Calculated properties

## w-aluminum nitride, Sc–C defect pair (Sc(Al)–C(N)), charge 0, spin 1/2, about C3v symmetry, nucleus: Al with 4 N at 1.90 to 1.91 Å, 2.84 Å from the atom with the most spin
HSE06 hybrid DFT results
remark: the isotropic part lacks core polarization
smallest-magnitude principal component of A(²⁷Al): 0.63 MHz
²⁷Al principal hyperfine constant Aii (middle in magnitude): 0.63 MHz
largest-magnitude principal value of the ²⁷Al hyperfine tensor: 1.74 MHz

## theta-Al2O3 (space group C2/m), Hf on Al's site next to interstitial H, charge -1, spin 1/2, on the Al site with 6 O at a mean 1.93 Å, about Cs symmetry, nucleus: Al with 6 O at 1.86 to 2.06 Å, 3.13 Å from the atom with the most spin, mean of 2 alike
HSE06 hybrid DFT results
remark: the isotropic part lacks core polarization
smallest-magnitude principal component of A(²⁷Al): 18.5 MHz
²⁷Al principal hyperfine constant Aii (middle in magnitude): 18.6 MHz
largest-magnitude principal value of the ²⁷Al hyperfine tensor: 21.5 MHz